DFT results

Formula; Symmetry; Case; Theory; Remark; C_Q(⁶⁷Zn) [MHz]; η_EFG; Voronoi spin population of the atom [electrons]; Site-projected net spin of s character (PAW sphere) [electrons]; p-projected spin magnetization within the atom's PAW sphere [electrons]; N_d↑ − N_d↓ in the atom's PAW sphere [electrons]
wurtzite ZnO; P63mc; vacancy of O, charge +1, spin 1/2, about C3v symmetry, nucleus: Zn with 3 O at 1.93 to 1.94 Å, with the most spin, mean of 3 alike; HSE; this charge is never the stable one; 44.0; 0.06; 0.162; 0.016; 0.025; 0.007